Calculated properties

DFT-PBEsol run on CdBa4Te5 in I4/mmm finished: θ_D^el = 167.5 K
BLYP run on ZnMgLi2Sb2 in P-4m2 finished: θ_D^el = 287.6 K
PET-MAD-S 1.6 (machine-learned potential) run on In6PAs5 in C222 finished: θ_D^el = 233.8 K
DFT (LDA) run on Rh3Ru in Pmmm finished: θ_D^el = 546.7 K; vs measured: Rh0.75Ru0.25 (alloy, Fm-3m): Debye temperature 396.9 K (calorimetric, from 1.4 to 4.2 K data, low-temperature specific heat)
DFT-r2SCAN run on MgMoCu2 in P4/mmm finished: θ_D^el = 398.9 K
DFT-PBEsol run on PbCa4O5 in I4/m finished: θ_D^el = 489.0 K
DFT-PBEsol run on NiPt3Zr4Ge4 in R3m finished: θ_D^el = 332.5 K
PET-OMat-S (machine-learned potential) run on Sc2GeTe in R3m finished: θ_D^el = 297.2 K
DFT-HSE06 run on Al4CuNiIr2 in Cmmm finished: θ_D^el = 424.1 K
DFT-PBEsol run on NbTl2CsSe4 in I-42m finished: θ_D^el = 104.2 K
PET-OMAD-S (machine-learned potential) run on ordered GaAs0.8Sb0.2 in Imm2 finished: θ_D^el = 298.1 K
MACE-MPA-0 (machine-learned potential) run on Al2Co3Fe3V4 in I4/mmm finished: θ_D^el = 440.7 K
DFT-PBEsol run on CuK5O2Te in P4/mmm (remark: doubtful: two programs disagree under PBEsol) finished: θ_D^el = 222.2 K
DFT-r2SCAN run on Zr2Ni2Sn in Cmmm finished: θ_D^el = 355.3 K
MACE-MPA-0 (machine-learned potential) run on Mg4SrO5 in C2/m finished: θ_D^el = 609.2 K
DFT-HSE06 run on AlRh2Ta in P4/mmm finished: θ_D^el = 431.3 K